First-principles data

Ta4Pt4AlIn3 (P-43m) by PBEsol → electron effective mass 0.21 mₑ
NiYF5 (C2/c) by PBEsol (remark: not the ground state; doubtful) → electron effective mass 3.87 mₑ
SnIn2MgO6 (R3) by PBEsol → electron effective mass 0.22 mₑ
NbRbCl6 (R-3) by sX-LDA (remark: doubtful) → electron effective mass 1.82 mₑ
HgGe2S2 (R-3m) by SCAN+rVV10 → electron effective mass 0.30 mₑ
Zn2CdSe2Te (P3m1) by PBEsol → electron effective mass 0.07 mₑ
Hg4Au3AgSeS3 (P1) by r2SCAN (remark: doubtful: it relaxed to a cell whose proportions differ from the given one's by over 8%) → electron effective mass 0.26 mₑ
SrBa2Sb2 (P-3m1) by TASK → electron effective mass 0.41 mₑ
RhCs4O4 (C2/m) by PBEsol (remark: doubtful) → electron effective mass 2.94 mₑ
Pb2SrO2Cl2 (C2/m), 2D slab, 1 layer thick by HSE06 → electron effective mass 0.49 mₑ
Cu4C4N4SeS3 (R3m) by PBEsol → electron effective mass 2.20 mₑ
Cs2SeF4Cl2 (I4/m) by HSE06 (remark: doubtful) → electron effective mass 1.80 mₑ